With PBE+D3(BJ), we obtain for In2SeS in P3m1, trigonal (at a pressure of 1.5 GPa) an atomic volume of 26.5 Å³/atom.